DFT results

## Si-I, hafnium interstitial defect (Hfᵢ), charge 0, spin 1, about C3v symmetry, nucleus: Si with 4 Si at 2.33 to 2.35 Å, 4.54 Å from the atom with the most spin, mean of 6 alike
HSE results
remark: the ground state is unsure; sensitive to the k-mesh
spin density integrated over the atom's Voronoi cell: 0.010 electrons
PAW-sphere s spin population of the atom: 0.002 electrons
d contribution to the site's PAW-sphere spin magnetisation: 0.001 electrons

## β-Si3N4 in P63/m, Ge on N's site, charge +2, spin 1/2, on the N site with 3 Si at a mean 1.73 Å, about C1 symmetry, nucleus: Si with 3 N at 1.70 to 1.71 Å and 1 Ge at 2.23 Å, 2.23 Å from the atom with the most spin
HSE results
remark: this charge is never the stable one
spin density integrated over the atom's Voronoi cell: 0.030 electrons
PAW-sphere s spin population of the atom: 0.002 electrons
p-orbital spin population in the atom's PAW sphere: 0.009 electrons
d contribution to the site's PAW-sphere spin magnetisation: 0.006 electrons